DFT results

| crystal | space group | case | theory | remark | result |
|---|---|---|---|---|---|
| Al at the Σ3 (111)[1-10] symmetric tilt grain boundary in bcc Mo | - | substituting for Mo, 5.82 solute atoms per nm² | LAK + Landauer transport | the same calculation in r2SCAN missed its lab check on pure metals' clean boundaries; may not be converged | change in specific resistance relative to the clean grain boundary 0.664 fΩ m²; AR 1.47 fΩ m²; average reflection probability R 63.1 %; G/A (Landauer) 0.4290 ×10¹⁵ S/m² |
| Ru-on-Ru(0001) thermal ALD (precursor: Ru(ethylbenzene)(1,3-butadiene), reactant: CH3OH) | - | doses: 10 Pa for 2 s then 100 Pa for 10 s, with 5 s purges, PhEt: ethylbenzene | a mean-field microkinetic model on RPBE//rev-vdW-DF2 (worse than guessing on published processes) | this model missed its lab check; the precursor already loosens a ligand as it lands; the model has no sink for the precursor's carbon, so any that stays limits growth; no growth of Ru, with solid C favoured; that may be false, as this functional puts deposition too far uphill | net growth per cycle (GPC) of Ru at 100 °C 0.00 atoms/nm²; net growth per cycle (GPC) of Ru at 200 °C 0.00 atoms/nm²; net growth per cycle (GPC) of Ru at 300 °C 0.00 atoms/nm²; net growth per cycle (GPC) of Ru at 400 °C 0.00 atoms/nm² |
| H–P bond cleavage in adsorbed PH, leaving H* and P*, on CoSi2(111) with Si termination | - | - | r2SCAN+rVV10//rev-vdW-DF2 | the same calculation in rev-vdW-DF2 missed its lab check | barrier height from the adsorbed reactant to the transition state 0.71 eV |
| amorphous InGaO_x (In/Ga = 1/2) | - | In atom (bonded to 6 O; 3.96 Å from the defect) at an O vacancy holding one H (charge -1; as H on metal; the missing O was bonded to 1 In and 3 Ga; nearest metals In at 2.0 Å, Ga at 2.1 Å, Ga at 2.2 Å, Ga at 2.4 Å and Ga at 3.2 Å) | HSE06 on r2SCAN geometries | such values missed their lab check, which had only other elements; a learned potential made the glass; metals trap two of the electrons, and in HSE06 such forms are almost never as stable as charge +1; the sign means little, as η is near 1 | ¹¹⁵In NQCC (C_Q) 224 MHz |
| amorphous In-Ga-Zn oxide (In:Ga:Zn = 1:3:2) | - | Ga atom (bonded to 5 O; 3.84 Å from the defect) at an O vacancy holding one H (charge -1; as H on metal; the missing O was bonded to 1 In, 1 Ga and 2 Zn; nearest metals Zn at 1.4 Å, Ga at 1.6 Å, Zn at 2.3 Å, In at 2.4 Å and Ga at 3.4 Å) | HSE06 on r2SCAN geometries | such values missed their lab check; a learned potential made the glass; it may ionize in a larger cell; metals trap two of the electrons, and in HSE06 such forms are almost never as stable as charge +1 | C_Q(⁷¹Ga) 14.9 MHz |
| clean Cu(111) surface | - | surface Cu atom (bonded to 9 Cu, and to C of the adsorbate; 0.1 Å above the adsorbate-free surface's top heavy atom; one of 3 alike) beside intact adsorbed CH2, surface concentration Γ = 1.14 nm⁻² | PBEsol ΔSCF on r2SCAN+rVV10 geometries | - | Cu 2p3/2 binding energy (referenced to the Fermi level, calibrated to one measured line) 932.74 eV; ΔBE(Cu 2p3/2) vs. the substrate peak -0.07 eV |
| an adlayer of atomic H on Si-terminated Mo5Si3(110) | - | 1.01 nm² cell | RPBE//rev-vdW-DF2 | not checked against measurements | integral formation energy per adsorbate at 1.0 nm⁻², referred to gaseous H2 -0.42 eV; integral formation energy per adsorbate at 4.0 nm⁻², referred to gaseous H2 -0.33 eV; integral formation energy per adsorbate at 6.0 nm⁻², referred to gaseous H2 -0.25 eV; integral formation energy per adsorbate at 8.0 nm⁻², referred to gaseous H2 -0.20 eV; integral formation energy per adsorbate at 9.9 nm⁻², referred to gaseous H2 -0.16 eV; integral formation energy per adsorbate at 11.9 nm⁻², referred to gaseous H2 -0.11 eV |
| MoSi2 | I4/mmm | Zr substituting for Mo at the (110) stacking fault, displacement vector 1/4[1-11] | r2SCAN meta-GGA | not checked against measurements | E_seg at the site nearest the fault plane, negative for binding -0.212 eV; segregation energy at the lowest-energy site near the fault (negative = bound) -0.260 eV |